Calculated properties

ZnTe (F-43m) with Al on 6.25% of the Zn sites (1.1×10²¹ cm⁻³), periodic array of neutral dopants, at the undoped r2SCAN+rVV10 lattice, no spin-orbit coupling; TASK on r2SCAN geometries (remark: not checked against measurements); L-valley energy relative to the conduction band minimum in the undoped host 0.263 eV; Δ(E_L − E_c) of the L conduction valley on doping -0.028 eV
amorphous In-Ga-Zn oxide (In:Ga:Zn = 5:1:6), Zn atom (bonded to 4 O at 1.89 to 2.07 Å), defect-free, quenched sample 7; LAK on r2SCAN geometries (remark: such values missed their lab check; a learned potential made the glass); zinc-67 quadrupolar coupling C_Q -17.9 MHz